Computed values

r2SCAN+rVV10 predicts that a bilayer of BiTeBr (Te-Bi-Br from the bottom) with its upper layer shifted 1/6 of the cell's long diagonal from AbC CbA stacking (sites lettered from the bottom, anions in capitals, AbC AcB is at 1/3) (remark: not checked against measurements) has an energy referenced to the AbC AcB stacking order of 53.50 meV per unit cell, a d_int (distance between the layers' facing atomic planes) of 3.641 angstrom and a potential step ΔV (upper minus lower vacuum) of -1575.3 mV.
LAK with a full core hole on r2SCAN geometries predicts that an O atom (neighbours Zn at 2.00 Å (which has 4 O), In at 2.09 Å (5 O), In at 2.21 Å (6 O), Zn at 2.33 Å (5 O)) in amorphous In-Zn-O with In:Zn = 1:2 (defect-free, melt-quenched sample 1, broadened by 1 eV, energy scale aligned to the experimental peak of ZnO) (remark: such values missed their lab check; a learned potential made the glass) has an O K-edge onset energy (σ = 0.25 Mb) of 531.30 eV, a centroid energy of the O K-edge absorption spectrum between 528 and 548 eV of 538.31 eV, an energy of the 1st of 4 peaks in the oxygen K-edge X-ray absorption spectrum of 533.3 eV, an E_peak (O K-edge XAS, 2nd of 4 peaks) of 537.5 eV, an oxygen K-edge NEXAFS peak position (3rd peak out of 4) of 539.9 eV and an energy of the 4th of 4 peaks in the oxygen K-edge X-ray absorption spectrum of 545.9 eV.
G0W0@ωB97X-D3(BJ)//ωB97X-D3(BJ) predicts that gaseous BMe(NMe2)2 (name: bis(dimethylamino)(methyl)borane) (remark: not checked against measurements) has an ionisation energy of occupied level 15, counted from the highest, degenerate levels grouped of 20.3 eV, an ionisation energy of occupied level 16, counted from the highest, degenerate levels grouped of 21.0 eV, an ionisation energy of occupied level 17, counted from the highest, degenerate levels grouped of 22.1 eV, an ionisation energy of occupied level 18, counted from the highest, degenerate levels grouped of 22.8 eV, an ionisation energy of occupied level 19, counted from the highest, degenerate levels grouped of 27.4 eV and an ionisation energy of occupied level 20, counted from the highest, degenerate levels grouped of 28.0 eV.
harmonic transition-state theory on rev-vdW-DF2 gives the reaction MoH2(EtCp)2* → MoH2(cyclo[C(CH2CH2)CHCHCHCH])(EtCp)* + H* on Mo(110) precovered with 9.1 O per nm² (in-plane cell area 1.75 nm²) (remark: this method missed its lab check on clean surfaces' barriers; an adsorbate's ring lies on the surface, and has nearly left its metal; may be too fast, as any rise to the separated fragments isn't counted) a log10 of the forward rate constant in s⁻¹ at 200 °C of 1.8, a log10 of the forward rate constant in s⁻¹ at 300 °C of 3.5 and a log10 of the forward rate constant in s⁻¹ at 400 °C of 4.7.
RPBE//r2SCAN+rVV10 predicts that the reaction H* + H* → H2(g) (recombinative desorption) at two top atoms that face each other across a trough (In-H and N-H) on otherwise clean InN(10-10) (1.61 nm² cell) (remark: not checked against measurements) has a reaction energy ΔEr to the isolated products of 1.31 eV, an energy change of reaction up to the adsorbed products of 1.35 eV and a product desorption energy of -0.04 eV.
r2SCAN on HSE06 geometries predicts that nickel replacing silicon in 3C-silicon carbide (3C polytype, charge +1, spin 1/2, about C3v symmetry, nucleus: Si with 4 C at 1.87 to 1.91 Å, 3.08 Å from the atom with the most spin, mean of 6 alike) (remark: the isotropic part lacks core polarization) has an isotropic hyperfine constant a(²⁹Si) of -2.23 MHz and a ²⁹Si anisotropic HFCC A_aniso (A∥ = A_iso + 2A_aniso) of -0.29 MHz.
r2SCAN+rVV10 predicts that the band of the skeletal bend at C bonded to three C and Ru (the higher in wavenumber of 2 such; one mode per cell) at the reacting site after the step N-H* + Ru(EtCp)(dmpd) → N-Ru(EtCp)* + Hdmpd (dmpd = 2,4-dimethylpentadienyl) on β-Si3N4(0001) with 6.0 NH2/nm² and 6.0 NH/nm² (in-plane cell area of 1.5 nm²) (remark: the product may have lower forms) has a relative contribution of the named vibration to the band of 41 %.
LAK on r2SCAN geometries gives a Ga atom (bonded to 4 O; 3.43 Å from the defect) at interstitial H (charge -1; as H on metal; nearest metals Ga at 1.6 Å, Ga at 2.7 Å, Zn at 2.8 Å, Zn at 3.0 Å and Ga at 3.0 Å) in amorphous Ga-Zn-O with Ga:Zn = 2:1 (remark: such values missed their lab check; a learned potential made the glass; usually not the lowest form at this charge; includes a lasting rearrangement of the glass) a quadrupole interaction constant C_Q of the ⁷¹Ga nucleus of -14.9 MHz.
GGA-PBEsol gives the band of the antisymmetric Si-O stretch of OH bonded to Si (mixed with the bend of OH bonded to Si; one mode per cell) at the reacting site after the step O-H* + SiMe3Cl → O-SiMe3* + HCl on amorphous SiO2 with a surface OH density of 4.1 nm⁻² (in-plane cell area of 1.5 nm²) (remark: such values missed their lab check in r2SCAN+rVV10; one small patch, and a learned potential made the glass; the product may have lower forms) a harmonic normal-mode frequency of 1033 cm⁻¹.
LAK on r2SCAN geometries gives an In atom (bonded to 6 O; 2.57 Å from the defect) at an O vacancy with one H 4.0 Å away (charge -1; as H on metal; the missing O was bonded to 2 In and 1 Ga; the metals nearest to the vacant site are Zn at 1.7 Å, In at 2.0 Å, In at 2.5 Å, Zn at 3.0 Å and Ga at 3.5 Å) in amorphous InGaZnO4 (cooled at 270 K/ps) (remark: such values missed their lab check, which had only other elements; a learned potential made the glass; it may ionize in a larger cell; metals trap two of the electrons, and in HSE06 such forms are almost never as stable as charge +1; the sign means little, as η is near 1) a ¹¹⁵In NMR quadrupolar coupling parameter C_Q of -304 MHz.
ωB97M-V/C-PCM//B3LYP-D4 gives the reaction in water in which the ClO⁻ anion oxidizes the Ge–H bond of the Ge cluster model Ge(GeH3)3-H (single-step oxidation in 1 M etchant, 3 extra water molecules treated explicitly) (remark: this method missed its lab check) a reactant-complex free energy at 25 °C, referenced to the free reactants of 45.2 kJ/mol, a Gibbs energy of the transition state relative to the separated reactants (Ge-O forms, H-O forms, Ge-H breaks and O-Cl breaks, 25 °C) of 115.6 kJ/mol and a free energy of the product complex with respect to the isolated reactants at 25 °C of -309.2 kJ/mol.
optB88-vdW//rev-vdW-DF2 gives bromine transfer from ScBr2* to the Sc/Si-terminated ScSi(010) surface (c < a < b axis convention) to give ScBr* and Br* (remark: the same calculation in rev-vdW-DF2 missed its lab check) a forward barrier Ea,fwd, referenced to the adsorbed reactant of 1.13 eV.
DD-PBE0 predicts that hydrogen-occupied oxygen vacancy (one H) in a-In-Sn-Zn-O, metal atomic ratio In:Sn:Zn = 1:1:1 (remark: a learned potential made the glass; not checked against measurements) has a reaction energy per H for filling the vacancy with H from H2(g), standard deviation over sites (q = 0 empty, q = +1 filled, EF at CBM) of 0.40 eV and a reaction energy per H for filling the vacancy with H from H2(g), standard deviation over sites (q = +2 empty, q = +1 filled, EF at CBM) of 0.48 eV.
r2SCAN on r2SCAN+rVV10 geometries gives one NH3 molecule in a-TiSi2O6 (most stable location in one simulation box, center-to-nearest-atom distance in undisturbed glass: 2.3 Å, shortest contact: H···O 1.78 Å) (remark: not checked against measurements; a learned potential made the glass; bonds of the glass change; counted from a lower form of the glass) a solution energy E_sol (gas-phase reference, negative = bound) of -1.12 eV.
GGA-PBEsol gives Ti diffusion along the coincidence interface of Rh(111) with Ti-terminated TiN(111) (matched at 16:13 surface cells, rotated by 13.9°, TiN strained by -0.4% and -0.4%) (remark: the same calculation in r2SCAN missed its lab check; an idealized interface; metastable, as the host can rebuild around the defect) a relative stability of the Ti_Rh–V_Rh pair (energy above the most stable Ti state there) of 1.53 eV.
HSE predicts that an Al vacancy near the interface of SiO2 on the polar faces of Al0.25Ga0.75N (at 3.1 Å into Al0.25Ga0.75N off interface 1, the Al0.25Ga0.75N (0001) metal-polar face bordering SiO2, with bonds to 4 N) (remark: one site in one model) has a total spin magnetic moment (q = 0) of 3 μ_B, a nearest N–N spacing across the vacancy for q = 0 of 3.41 angstrom and a Hirshfeld spin on the main spin-bearing atom, N, q = 0 of 0.81 μ_B.
r2SCAN ΔSCF on HSE06 geometries predicts that a C atom (bonded to 2 H at 1.09 Å and 2 Si at 1.93 to 1.97 Å; bonded to the added H; 1.3 Å into the amorphous SiO2 from the interface at the Si face (0001) of 4H-SiC) at interstitial H (charge 0; spin moment 1 μB; 1.5 Å into the amorphous SiO2 from the interface at the Si face (0001) of 4H-SiC) in a stack of nitrided SiO2 layer on the basal faces of 4H-SiC (remark: atoms' shifts narrowly missed their lab check; one small model of the interface; the mean of any spin-split line; includes a wider rearrangement of the stack; atoms move off their sites) has a C 1s core-level shift relative to the same atom in the defect-free structure of 0.04 eV.
HSE predicts that interstitial Co in cubic BAs [F-43m] (in the lowest form on its migration path) (remark: not checked against measurements) has a relaxation volume ΔV_rel of the +1 charge state, Fermi energy at the valence band edge of 11.0 Å^3 and a relaxation volume in charge state +1 with the Fermi level at the conduction band minimum of 10.0 Å^3.
r2SCAN-D4/SMD//B3LYP-D4 with no outer waters and a literature proton hydration energy gives the aqueous half-reaction [Cu(C2H3O2)3(H2O)2]⁻ + e⁻ ⇌ [Cu(C2H3O2)3]²⁻ + 2 H2O (ligand, in any protonation state: acetate) (remark: the same calculation in ωB97M-V/SMD missed its lab check; the method's mean absolute error on like measurements is 0.26 V) a standard electrode potential vs SHE of -0.58 V.
r2SCAN+rVV10 gives a dangling bond of Si3≡Si• type near the Si(001)/Al2O3 interface (0.5 Å into the Si from interface 2, the lower (001) face of Si against Al2O3, total charge 0, reaction: Si• + NH3 → Si-NH2 + H) (remark: one path at one site in one model; the bonds that change differ from those named; the end is hardly a minimum; the products have a lower arrangement; not checked against measurements) a reverse barrier of 0.01 eV.
HSE gives the carbon–nitrogen complex (C_O–N_O) in monoclinic zirconia (charge 0, spin 1/2, on the O site with 4 Zr at a mean 2.21 Å and the O site with 3 Zr at a mean 2.09 Å, about C1 symmetry, nucleus: Zr with 6 O at 2.07 to 2.31 Å and 1 C at 2.41 Å, 3.69 Å from the atom with the most spin) (remark: this charge is never the stable one; the isotropic part lacks core polarization) a Zr-91 spin-dipolar hyperfine constant A_dip (A∥ = A_iso + 2A_dip) of -5.96 MHz.
one-shot HSE06 on r2SCAN+rVV10 orbitals and geometries predicts that a Pca2_1 HfO2 (111) slab in vacuum (6 cation layers) (polar c axis, 1×2 cell, 2 OH⁻ on the P+ face and 2 H⁺ on the P− face, 2 Al_Hf + 1 V_O per 90 Å² cell, Al in the outermost cation layer of the P+ face) (remark: the same calculation in r2SCAN+rVV10 missed its lab check; includes a lasting rearrangement of the host) has a dopant segregation energy referenced to the central layers of the film (negative values favour segregation) of -1.401 eV per Al.
optB86b-vdW on r2SCAN geometries gives Hf migration by the vacancy mechanism in V2AlC [P63/mmc] (on Al's site, paired with a vacancy of Al) (remark: not checked against measurements) a binding energy of the solute–vacancy pair (positive values mean binding) of 0.02 eV.
optB88-vdW on rev-vdW-DF2 geometries predicts that an ordered monolayer of the amine C4H11N (R-NH2 → RNH2*, R = butyl) on Re(0001) (clean surface) (coverage 5.08 molecules nm⁻², 1 per surface cell) (remark: this kind of calculation missed its lab check; such changes were mostly too negative; noisy by about 0.05 eV) has a coating-induced work function change of -3.05 eV.